Computed values

DD-PBE0 on HSE06 geometries run on cubic diamond (C), Cd_{C}, charge 0, spin 1, about C3v symmetry, nucleus: C with 4 C at 1.52 to 1.55 Å, 2.29 Å from the atom with the most spin, mean of 6 alike finished: ¹³C isotropic hyperfine parameter a_iso = 15.1 MHz, dipolar part of the ¹³C hyperfine interaction, (A∥ − A_iso)/2 = 2.34 MHz, spin density integrated over the atom's Voronoi cell = 0.035 electrons